single gas-phase pair of neutral B and Ar atoms, lowest electronic state found, spin-unrestricted; scalar-relativistic r2SCAN; net number of unpaired spins at a separation of 0.7 Å 3; net number of unpaired spins at a separation of 0.8 Å 1; net number of unpaired spins at a separation of 0.9 Å 1; net number of unpaired spins at a separation of 1 Å 1; net number of unpaired spins at a separation of 1.1 Å 1; net number of unpaired spins at a separation of 1.2 Å 1
single gas-phase pair of neutral Nb and Rh atoms, lowest electronic state found, spin-unrestricted; scalar-relativistic ωB97M-V (remark: unlike r2SCAN's); net number of unpaired spins at a separation of 0.45 Å 2; net number of unpaired spins at a separation of 0.5 Å 2; net number of unpaired spins at a separation of 0.6 Å 2